{"formula": "InSc2N (001) surface", "sg": "No. 63", "case": "9.0 Å film", "xc": "AM05", "electronic density of states near the Fermi level (within about 0.2 eV) [states/eV per atom]": 0.562}
{"formula": "FeRh3Al2", "sg": "P4/mmm", "xc": "DFT (r2SCAN)", "electronic density of states near the Fermi level (within about 0.2 eV) [states/eV per atom]": 0.350, "spin polarisation near the Fermi level [%]": -47.42, "max. atomic spin moment m_s [Bohr magnetons]": 3.450}
{"formula": "AsP", "sg": "P21/m", "xc": "MS1", "electronic density of states near the Fermi level (within about 0.2 eV) [states/eV per atom]": 0.078}
{"formula": "Mo3Ti (010) surface", "sg": "No. 71", "case": "8.8 Å film", "xc": "DFT (r2SCAN)", "electronic density of states near the Fermi level (within about 0.2 eV) [states/eV per atom]": 0.948}
{"formula": "AuCu2", "sg": "I4/mmm", "case": "(110) surface, 4.3 Å film", "xc": "HISS+SOC", "electronic density of states near the Fermi level (within about 0.2 eV) [states/eV per atom]": 0.274}
{"formula": "Zn3Pt", "sg": "No. 59", "xc": "DFT (r2SCAN)", "electronic density of states near the Fermi level (within about 0.2 eV) [states/eV per atom]": 0.267}
{"formula": "CoRuSc2 (110) surface", "sg": "No. 123", "case": "11.1 Å film", "xc": "r²SCAN-L", "remark": "doubtful", "electronic density of states near the Fermi level (within about 0.2 eV) [states/eV per atom]": 0.827}
{"formula": "Ag3La5", "sg": "No. 123", "xc": "DFT (PBEsol)", "electronic density of states near the Fermi level (within about 0.2 eV) [states/eV per atom]": 1.186, "G_Hill [GPa]": 18.75, "Young's modulus (Voigt–Reuss–Hill average) [GPa]": 48.07, "C11 [GPa]": 59.49, "C12 [GPa]": 32.18, "C13 [GPa]": 28.32}
{"formula": "trinickel phosphide (Ni3P)", "case": "(001) film, about 10 Å thick, with Cu for the outermost Ni", "xc": "hybrid DFT (HSE06)", "electronic density of states near the Fermi level (within about 0.2 eV) [states/eV per atom]": 0.267}
{"formula": "Ga2SbS4", "sg": "No. 87", "xc": "DFT (PBEsol)", "electronic density of states near the Fermi level (within about 0.2 eV) [states/eV per atom]": 0.582, "G_Hill [GPa]": 14.75, "Young's modulus (Voigt–Reuss–Hill average) [GPa]": 36.90, "C11 [GPa]": 54.12, "C12 [GPa]": 0.15, "C13 [GPa]": 6.60}
{"formula": "Co4NiAl5", "sg": "P4/mmm", "case": "(110) surface, 4.0 Å film", "xc": "HSEsol", "electronic density of states near the Fermi level (within about 0.2 eV) [states/eV per atom]": 0.430}
{"formula": "GaRh2CaGe (100) surface", "sg": "No. 107", "case": "6.2 Å film", "xc": "hybrid DFT (HSE06)", "electronic density of states near the Fermi level (within about 0.2 eV) [states/eV per atom]": 0.465}
{"formula": "CuPt2 (001) surface", "sg": "No. 139", "case": "22.3 Å film", "xc": "DFT (PBEsol)", "electronic density of states near the Fermi level (within about 0.2 eV) [states/eV per atom]": 1.302}
{"formula": "6R-CaSi2", "sg": "R-3m", "case": "(11-20) surface, 7.7 Å film", "xc": "DFT (r2SCAN)", "electronic density of states near the Fermi level (within about 0.2 eV) [states/eV per atom]": 0.267}
{"formula": "AlWO4 (010) surface", "sg": "No. 14", "case": "6.8 Å film", "xc": "TM", "electronic density of states near the Fermi level (within about 0.2 eV) [states/eV per atom]": 0.425}
{"formula": "AgYMg2", "sg": "No. 216", "xc": "r²SCAN+D3(BJ)+SOC", "electronic density of states near the Fermi level (within about 0.2 eV) [states/eV per atom]": 0.534, "⟨v_F⟩ [10⁵ m/s]": 4.604}